First-principles data

1. AgF₂ [I4/mcm], (101)-oriented surface, 11.1 Å slab: r2SCAN mean NN distance 2.030 Å, height difference between the highest and lowest nuclei in the film 10.64 Å, min. internuclear distance 1.972 Å
2. SnGe5C2 [P1], neutral Ge-on-C antisite (next to 4 Ge), 32-atom cell, from the pure elements: HSE06 (remark: doubtful: it includes the strain energy of another functional's geometry) formation enthalpy -1.55 eV
3. La₂Ir₂Cu [Immm]: PET-MAD-S 1.6 (machine-learned potential) lowest ω_opt(Γ) (< 0 if imaginary) 66.30 cm-1
4. Ta4Nb3WIr2 [Amm2]: r2SCAN mean bond length at the Nb site for 14-fold coordination 3.000 Å
5. ScSbO₄ [I4₁md], Sn dopant on a Sb site, 1 out of 4: r2SCAN unit-cell edge length a 6.714 Å, c 6.406 Å, mean dopant–neighbour distance over the 6 closest atoms 2.070 Å, per-atom volume change ΔV/V0 1.165 %
6. La₃Si₂C₂ [I4/mmm], (100)-oriented surface, 3.8 Å slab: vdW-DF3-opt1 γ_surf 1.21 J m⁻²
7. Fe₅Co₃PtNi [P4mm]: EAM (force field) (remark: doubtful: it relaxed to a cell whose proportions differ from the given one's by over 8%) elastic stiffness constant C44 123.7 GPa, Poisson's ratio (Voigt–Reuss–Hill average) 0.340, aggregate compressional wave velocity VP 5.251 km/s, transverse wave speed cT in a polycrystalline solid 2.584 km/s, Debye temperature derived from elastic moduli 382.8 K
8. LuAuAl [P31m], neutral Al self-interstitial, pure-element reservoirs, 27-atom supercell: r2SCAN formation enthalpy 2.78 eV